Relaxed structures from a DFT study of the reaction N2H4 → NHNH2* + H* (dissociative adsorption) on bare Pd(111)

They can include metastable forms and reference structures, such as a clean host or a free molecule. Learned potentials proposed many of the starting structures, and made any amorphous part.

A slab (H4N2Pd64, net moment 24.2 μB), relaxed in r2SCAN+rVV10 with the first 32 atoms held:
70
Lattice="11.0037 0 0 -5.5019 9.5295 0 0 0 22.5" pbc="T T F"
Pd 0 1.589 6
Pd 2.751 1.589 6
Pd 5.503 1.589 6
Pd 8.254 1.589 6
Pd -1.375 3.971 6
Pd 1.375 3.971 6
Pd 4.127 3.971 6
Pd 6.878 3.971 6
Pd -2.751 6.354 6
Pd 0 6.354 6
Pd 2.751 6.354 6
Pd 5.503 6.354 6
Pd -4.127 8.736 6
Pd -1.376 8.736 6
Pd 1.375 8.736 6
Pd 4.127 8.736 6
Pd 1.375 0.794 8.246
Pd 4.127 0.794 8.246
Pd 6.878 0.794 8.246
Pd 9.629 0.794 8.246
Pd 0 3.177 8.246
Pd 2.751 3.177 8.246
Pd 5.503 3.177 8.246
Pd 8.254 3.177 8.246
Pd -1.375 5.559 8.246
Pd 1.375 5.559 8.246
Pd 4.127 5.559 8.246
Pd 6.878 5.559 8.246
Pd -2.751 7.942 8.246
Pd 0 7.942 8.246
Pd 2.751 7.942 8.246
Pd 5.503 7.942 8.246
Pd 2.755 0 10.476
Pd 8.256 0.001 10.473
Pd -1.373 2.381 10.476
Pd 1.38 2.382 10.471
Pd 4.129 2.382 10.471
Pd 6.88 2.382 10.476
Pd -2.749 4.764 10.476
Pd 0.001 4.763 10.473
Pd 2.753 4.773 10.497
Pd 5.506 4.763 10.473
Pd -4.124 7.148 10.47
Pd -1.372 7.148 10.471
Pd 1.386 7.142 10.495
Pd 4.118 7.14 10.497
Pd -5.496 9.528 10.47
Pd 0.003 9.528 10.472
Pd 0.006 1.588 12.731
Pd 2.756 1.584 12.731
Pd 5.507 1.586 12.731
Pd 8.257 1.589 12.734
Pd -1.372 3.968 12.733
Pd 1.373 3.954 12.726
Pd 4.14 3.954 12.726
Pd 6.885 3.967 12.733
Pd -2.745 6.351 12.732
Pd -0.012 6.352 12.723
Pd 5.527 6.35 12.722
Pd -4.12 8.734 12.732
Pd -1.372 8.735 12.731
Pd 1.372 8.748 12.726
Pd 4.141 8.751 12.719
Pd 2.755 6.349 12.815
N 2.749 6.367 14.921
H 2.879 5.412 15.245
H 1.825 6.657 15.23
H 4.622 6.911 15.254
H 3.574 8.135 15.26
N 3.71 7.188 15.623

A slab (H4N2Pd64, net moment 24.8 μB), relaxed in r2SCAN+rVV10 with the first 32 atoms held:
70
Lattice="11.0037 0 0 -5.5019 9.5295 0 0 0 22.5" pbc="T T F"
Pd 0 1.589 6
Pd 2.751 1.589 6
Pd 5.503 1.589 6
Pd 8.254 1.589 6
Pd -1.375 3.971 6
Pd 1.375 3.971 6
Pd 4.127 3.971 6
Pd 6.878 3.971 6
Pd -2.751 6.354 6
Pd 0 6.354 6
Pd 2.751 6.354 6
Pd 5.503 6.354 6
Pd -4.127 8.736 6
Pd -1.376 8.736 6
Pd 1.375 8.736 6
Pd 4.127 8.736 6
Pd 1.375 0.794 8.246
Pd 4.127 0.794 8.246
Pd 6.878 0.794 8.246
Pd 9.629 0.794 8.246
Pd 0 3.177 8.246
Pd 2.751 3.177 8.246
Pd 5.503 3.177 8.246
Pd 8.254 3.177 8.246
Pd -1.375 5.559 8.246
Pd 1.375 5.559 8.246
Pd 4.127 5.559 8.246
Pd 6.878 5.559 8.246
Pd -2.751 7.942 8.246
Pd 0 7.942 8.246
Pd 2.751 7.942 8.246
Pd 5.503 7.942 8.246
Pd 0.006 0.001 10.473
Pd 2.754 0.001 10.472
Pd 5.501 0 10.477
Pd 1.375 2.401 10.512
Pd 4.127 2.38 10.476
Pd 6.877 2.38 10.477
Pd 9.629 2.372 10.465
Pd 0.002 4.763 10.48
Pd 2.748 4.759 10.482
Pd 5.502 4.765 10.472
Pd 8.248 4.765 10.466
Pd -4.121 7.149 10.472
Pd -1.36 7.138 10.505
Pd 1.366 7.145 10.487
Pd 4.133 7.148 10.459
Pd 2.752 9.524 10.473
Pd -0.013 1.561 12.736
Pd 2.757 1.568 12.738
Pd 5.5 1.584 12.736
Pd 8.246 1.579 12.733
Pd -1.413 3.941 12.691
Pd 4.139 3.966 12.725
Pd 6.869 3.964 12.734
Pd -2.769 6.346 12.73
Pd 2.787 6.375 12.691
Pd 5.507 6.351 12.73
Pd -4.125 8.728 12.732
Pd -1.383 8.741 12.736
Pd 1.382 8.747 12.731
Pd 4.131 8.733 12.73
Pd 1.373 3.933 12.788
Pd -0.009 6.365 12.787
N 1.231 4.659 14.878
N 0.202 5.676 14.885
H 2.131 5.129 14.966
H -0.695 5.208 15
H 1.112 3.997 15.642
H 0.339 6.347 15.638

A slab (H4N2Pd64, net moment 24.7 μB), relaxed in r2SCAN+rVV10 with the first 32 atoms held:
70
Lattice="11.0037 0 0 -5.5019 9.5295 0 0 0 22.5" pbc="T T F"
Pd 0 1.589 6
Pd 2.751 1.589 6
Pd 5.503 1.589 6
Pd 8.254 1.589 6
Pd -1.375 3.971 6
Pd 1.375 3.971 6
Pd 4.127 3.971 6
Pd 6.878 3.971 6
Pd -2.751 6.354 6
Pd 0 6.354 6
Pd 2.751 6.354 6
Pd 5.503 6.354 6
Pd -4.127 8.736 6
Pd -1.376 8.736 6
Pd 1.375 8.736 6
Pd 4.127 8.736 6
Pd 1.375 0.794 8.246
Pd 4.127 0.794 8.246
Pd 6.878 0.794 8.246
Pd 9.629 0.794 8.246
Pd 0 3.177 8.246
Pd 2.751 3.177 8.246
Pd 5.503 3.177 8.246
Pd 8.254 3.177 8.246
Pd -1.375 5.559 8.246
Pd 1.375 5.559 8.246
Pd 4.127 5.559 8.246
Pd 6.878 5.559 8.246
Pd -2.751 7.942 8.246
Pd 0 7.942 8.246
Pd 2.751 7.942 8.246
Pd 5.503 7.942 8.246
Pd 8.257 -0.001 10.473
Pd -1.37 2.379 10.476
Pd 1.382 2.381 10.47
Pd 4.13 2.38 10.47
Pd 6.882 2.38 10.476
Pd -2.747 4.762 10.476
Pd 0.003 4.761 10.473
Pd 2.755 4.773 10.495
Pd 5.508 4.761 10.473
Pd -4.123 7.145 10.471
Pd -1.37 7.145 10.471
Pd 1.389 7.14 10.495
Pd 4.121 7.139 10.494
Pd -5.494 9.527 10.467
Pd -2.746 9.527 10.476
Pd 0.005 9.525 10.472
Pd 0.008 1.583 12.73
Pd 2.758 1.581 12.731
Pd 5.508 1.584 12.728
Pd 8.261 1.585 12.733
Pd 1.373 3.949 12.723
Pd -1.372 3.963 12.733
Pd 4.141 3.95 12.724
Pd 6.886 3.964 12.733
Pd -2.745 6.347 12.729
Pd -0.011 6.347 12.722
Pd 5.526 6.348 12.723
Pd -4.117 8.731 12.731
Pd -1.372 8.731 12.729
Pd 1.372 8.744 12.725
Pd 4.148 8.746 12.716
Pd 2.758 6.344 12.811
N 2.794 6.321 14.956
H 3.087 8.286 15
H 2.028 5.722 15.247
H 3.673 5.863 15.194
N 2.631 7.598 15.6
H 3.122 7.589 16.49

A slab (H4N2Pd64, net moment 24.8 μB), relaxed in r2SCAN+rVV10 with the first 32 atoms held:
70
Lattice="11.0037 0 0 -5.5019 9.5295 0 0 0 22.5" pbc="T T F"
Pd 0 1.588 6
Pd 2.751 1.588 6
Pd 5.502 1.588 6
Pd 8.254 1.588 6
Pd -1.376 3.971 6
Pd 1.376 3.971 6
Pd 4.127 3.971 6
Pd 6.878 3.971 6
Pd -2.751 6.354 6
Pd 0 6.354 6
Pd 2.751 6.354 6
Pd 5.502 6.354 6
Pd -4.127 8.736 6
Pd -1.376 8.736 6
Pd 1.376 8.736 6
Pd 4.127 8.736 6
Pd 1.376 0.794 8.246
Pd 4.127 0.794 8.246
Pd 6.878 0.794 8.246
Pd 9.629 0.794 8.246
Pd 0 3.177 8.246
Pd 2.751 3.177 8.246
Pd 5.502 3.177 8.246
Pd 8.254 3.177 8.246
Pd -1.376 5.56 8.246
Pd 1.376 5.56 8.246
Pd 4.127 5.56 8.246
Pd 6.878 5.56 8.246
Pd -2.751 7.942 8.246
Pd 0 7.942 8.246
Pd 2.751 7.942 8.246
Pd 5.502 7.942 8.246
Pd 0.001 0 10.473
Pd 2.749 0.002 10.471
Pd 8.258 0 10.476
Pd -1.373 2.379 10.476
Pd 1.378 2.398 10.505
Pd 4.131 2.375 10.465
Pd 6.881 2.381 10.476
Pd -2.745 4.766 10.472
Pd 0.009 4.755 10.485
Pd 2.753 4.766 10.48
Pd 5.513 4.768 10.464
Pd -4.128 7.15 10.472
Pd 1.384 7.145 10.481
Pd 4.113 7.137 10.512
Pd -1.378 7.15 10.459
Pd 0.003 9.526 10.472
Pd 0.001 1.574 12.737
Pd 2.767 1.571 12.73
Pd 5.514 1.58 12.733
Pd 8.26 1.585 12.735
Pd 4.173 3.949 12.689
Pd -1.386 3.967 12.728
Pd 6.891 3.965 12.731
Pd -2.747 6.354 12.729
Pd -0.033 6.369 12.689
Pd 5.535 6.352 12.733
Pd -4.117 8.735 12.732
Pd -1.373 8.737 12.729
Pd 1.377 8.744 12.724
Pd 4.144 8.746 12.738
Pd 1.372 3.953 12.784
Pd 2.788 6.364 12.786
N 1.852 4.479 14.882
N 2.236 5.875 14.876
H 2.697 3.926 15.015
H 1.386 6.43 14.969
H 1.188 4.275 15.626
H 2.874 6.094 15.639

A slab (H4N2Pd64, net moment 22.8 μB), relaxed in r2SCAN+rVV10 with the first 32 atoms held:
70
Lattice="11.0037 0 0 -5.5019 9.5295 0 0 0 22.5" pbc="T T F"
Pd 0 1.589 6
Pd 2.751 1.589 6
Pd 5.503 1.589 6
Pd 8.254 1.589 6
Pd -1.375 3.971 6
Pd 1.375 3.971 6
Pd 4.127 3.971 6
Pd 6.878 3.971 6
Pd -2.751 6.354 6
Pd 0 6.354 6
Pd 2.751 6.354 6
Pd 5.503 6.354 6
Pd -4.127 8.736 6
Pd -1.376 8.736 6
Pd 1.375 8.736 6
Pd 4.127 8.736 6
Pd 1.375 0.794 8.246
Pd 4.127 0.794 8.246
Pd 6.878 0.794 8.246
Pd 9.629 0.794 8.246
Pd 0 3.177 8.246
Pd 2.751 3.177 8.246
Pd 5.503 3.177 8.246
Pd 8.254 3.177 8.246
Pd -1.375 5.559 8.246
Pd 1.375 5.559 8.246
Pd 4.127 5.559 8.246
Pd 6.878 5.559 8.246
Pd -2.751 7.942 8.246
Pd 0 7.942 8.246
Pd 2.751 7.942 8.246
Pd 5.503 7.942 8.246
Pd 0.008 0.004 10.469
Pd 2.757 0.004 10.473
Pd 5.502 0.001 10.473
Pd 1.377 2.403 10.511
Pd 4.126 2.387 10.48
Pd 6.876 2.383 10.475
Pd 9.628 2.375 10.463
Pd 0.001 4.762 10.472
Pd 2.74 4.758 10.508
Pd 5.497 4.768 10.483
Pd 8.246 4.768 10.465
Pd -1.357 7.136 10.509
Pd 1.373 7.142 10.491
Pd 4.131 7.148 10.471
Pd -4.123 7.15 10.475
Pd 2.752 9.526 10.47
Pd -0.004 1.58 12.727
Pd 2.754 1.585 12.738
Pd 5.502 1.582 12.732
Pd 8.247 1.583 12.729
Pd -1.416 3.951 12.69
Pd 6.886 3.96 12.732
Pd -2.762 6.356 12.731
Pd 2.775 6.397 12.731
Pd -4.117 8.746 12.73
Pd -1.376 8.739 12.735
Pd 1.38 8.75 12.725
Pd 4.138 8.764 12.729
Pd 4.138 3.943 12.762
Pd -0.001 6.346 12.801
Pd 5.539 6.377 12.762
Pd 1.342 3.985 12.852
H 4.152 5.566 13.545
N 0.894 4.443 14.782
N 0.381 5.751 14.798
H 0.093 3.837 14.984
H 1.095 6.396 15.127
H -0.488 5.855 15.317

A slab (H4N2Pd64, net moment 22.7 μB), relaxed in r2SCAN+rVV10 with the first 32 atoms held:
70
Lattice="11.0037 0 0 -5.5019 9.5295 0 0 0 22.5" pbc="T T F"
Pd 0 1.589 6
Pd 2.751 1.589 6
Pd 5.503 1.589 6
Pd 8.254 1.589 6
Pd -1.375 3.971 6
Pd 1.375 3.971 6
Pd 4.127 3.971 6
Pd 6.878 3.971 6
Pd -2.751 6.354 6
Pd 0 6.354 6
Pd 2.751 6.354 6
Pd 5.503 6.354 6
Pd -4.127 8.736 6
Pd -1.376 8.736 6
Pd 1.375 8.736 6
Pd 4.127 8.736 6
Pd 1.375 0.794 8.246
Pd 4.127 0.794 8.246
Pd 6.878 0.794 8.246
Pd 9.629 0.794 8.246
Pd 0 3.177 8.246
Pd 2.751 3.177 8.246
Pd 5.503 3.177 8.246
Pd 8.254 3.177 8.246
Pd -1.375 5.559 8.246
Pd 1.375 5.559 8.246
Pd 4.127 5.559 8.246
Pd 6.878 5.559 8.246
Pd -2.751 7.942 8.246
Pd 0 7.942 8.246
Pd 2.751 7.942 8.246
Pd 5.503 7.942 8.246
Pd 5.493 0.01 10.459
Pd 8.268 0.007 10.464
Pd -1.37 2.388 10.471
Pd 1.377 2.372 10.45
Pd 4.124 2.388 10.471
Pd 6.878 2.388 10.474
Pd -2.75 4.769 10.474
Pd -0.001 4.774 10.48
Pd 2.756 4.771 10.478
Pd 5.503 4.774 10.482
Pd -1.347 7.133 10.536
Pd 1.377 7.149 10.475
Pd 4.104 7.136 10.543
Pd 6.878 7.141 10.491
Pd -2.754 9.517 10.476
Pd 5.503 9.519 10.481
Pd 0.001 1.608 12.728
Pd 2.754 1.594 12.723
Pd 5.499 1.613 12.73
Pd 8.256 1.614 12.727
Pd 1.377 3.915 12.672
Pd -1.381 3.974 12.729
Pd 4.132 3.972 12.732
Pd 6.879 3.983 12.732
Pd -2.736 6.354 12.744
Pd -1.382 8.77 12.738
Pd 1.377 8.817 12.671
Pd 5.496 6.332 12.78
Pd -0.005 6.388 12.841
Pd 2.727 6.374 12.835
Pd -4.102 8.754 12.766
Pd 4.112 8.778 12.774
H 5.508 7.95 13.561
N 1.391 6.274 14.385
H 1.453 5.355 14.823
H 1.417 8.149 15.02
N 1.402 7.206 15.406
H 2.163 7.054 16.063

A slab (H4N2Pd64, net moment 22.5 μB), relaxed in r2SCAN+rVV10 with the first 32 atoms held:
70
Lattice="11.0037 0 0 -5.5019 9.5295 0 0 0 22.5" pbc="T T F"
Pd 0 1.589 6
Pd 2.751 1.589 6
Pd 5.503 1.589 6
Pd 8.254 1.589 6
Pd -1.375 3.971 6
Pd 1.375 3.971 6
Pd 4.127 3.971 6
Pd 6.878 3.971 6
Pd -2.751 6.354 6
Pd 0 6.354 6
Pd 2.751 6.354 6
Pd 5.503 6.354 6
Pd -4.127 8.736 6
Pd -1.376 8.736 6
Pd 1.375 8.736 6
Pd 4.127 8.736 6
Pd 1.375 0.794 8.246
Pd 4.127 0.794 8.246
Pd 6.878 0.794 8.246
Pd 9.629 0.794 8.246
Pd 0 3.177 8.246
Pd 2.751 3.177 8.246
Pd 5.503 3.177 8.246
Pd 8.254 3.177 8.246
Pd -1.375 5.559 8.246
Pd 1.375 5.559 8.246
Pd 4.127 5.559 8.246
Pd 6.878 5.559 8.246
Pd -2.751 7.942 8.246
Pd 0 7.942 8.246
Pd 2.751 7.942 8.246
Pd 5.503 7.942 8.246
Pd 2.74 -0.001 10.476
Pd 11.001 0 10.491
Pd -1.371 2.377 10.473
Pd 1.378 2.41 10.535
Pd 4.13 2.366 10.46
Pd 6.883 2.378 10.474
Pd -2.742 4.763 10.471
Pd 0.012 4.755 10.482
Pd 2.757 4.762 10.473
Pd 5.516 4.771 10.467
Pd -1.383 7.149 10.452
Pd 1.39 7.145 10.478
Pd 4.109 7.133 10.539
Pd 6.87 7.148 10.483
Pd 0.004 9.521 10.47
Pd 2.761 9.524 10.482
Pd 0.012 1.592 12.747
Pd 2.779 1.554 12.737
Pd 5.526 1.568 12.728
Pd 8.271 1.577 12.731
Pd 4.2 3.919 12.675
Pd -1.369 3.958 12.727
Pd 6.906 3.953 12.729
Pd -2.732 6.336 12.729
Pd -0.039 6.378 12.664
Pd -1.367 8.728 12.725
Pd 1.381 8.737 12.728
Pd 1.413 3.935 12.843
Pd 2.754 6.311 12.836
Pd 5.528 6.312 12.773
Pd -4.097 8.739 12.768
Pd 4.109 8.732 12.781
H 5.518 7.925 13.563
N 2.08 5.156 14.392
H 2.903 4.766 14.852
H 0.438 6.095 14.986
N 1.249 5.624 15.389
H 1.735 6.21 16.062

A slab (H4N2Pd64, net moment 23 μB), relaxed in r2SCAN+rVV10 with the first 32 atoms held:
70
Lattice="11.0037 0 0 -5.5019 9.5295 0 0 0 22.5" pbc="T T F"
Pd 0 1.588 6
Pd 2.751 1.588 6
Pd 5.502 1.588 6
Pd 8.254 1.588 6
Pd -1.376 3.971 6
Pd 1.376 3.971 6
Pd 4.127 3.971 6
Pd 6.878 3.971 6
Pd -2.751 6.354 6
Pd 0 6.354 6
Pd 2.751 6.354 6
Pd 5.502 6.354 6
Pd -4.127 8.736 6
Pd -1.376 8.736 6
Pd 1.376 8.736 6
Pd 4.127 8.736 6
Pd 1.376 0.794 8.246
Pd 4.127 0.794 8.246
Pd 6.878 0.794 8.246
Pd 9.629 0.794 8.246
Pd 0 3.177 8.246
Pd 2.751 3.177 8.246
Pd 5.502 3.177 8.246
Pd 8.254 3.177 8.246
Pd -1.376 5.56 8.246
Pd 1.376 5.56 8.246
Pd 4.127 5.56 8.246
Pd 6.878 5.56 8.246
Pd -2.751 7.942 8.246
Pd 0 7.942 8.246
Pd 2.751 7.942 8.246
Pd 5.502 7.942 8.246
Pd 2.752 0 10.464
Pd 11.002 0 10.477
Pd -1.369 2.379 10.468
Pd 1.378 2.409 10.521
Pd 4.132 2.374 10.467
Pd 6.883 2.379 10.473
Pd -2.746 4.765 10.47
Pd 0.007 4.765 10.474
Pd 2.759 4.767 10.475
Pd 5.513 4.767 10.467
Pd -4.126 7.149 10.464
Pd -1.356 7.138 10.5
Pd 1.382 7.141 10.49
Pd 4.105 7.133 10.536
Pd 0.008 9.523 10.476
Pd 2.759 9.525 10.479
Pd 0.013 1.578 12.74
Pd 2.777 1.554 12.736
Pd 5.523 1.581 12.73
Pd 8.27 1.599 12.732
Pd 4.192 3.933 12.701
Pd -1.375 3.951 12.709
Pd 6.9 3.956 12.731
Pd 5.563 6.342 12.737
Pd -2.773 6.353 12.73
Pd -0.098 6.389 12.745
Pd -4.117 8.734 12.728
Pd -1.387 8.757 12.729
Pd 1.372 8.756 12.742
Pd 1.417 3.909 12.771
Pd 2.829 6.308 12.831
Pd 4.174 8.756 12.769
H 2.773 8.002 13.552
N 1.813 5.212 14.309
N 0.637 5.929 14.708
H 2.319 4.847 15.114
H 0.879 6.776 15.219
H 0.007 5.343 15.252
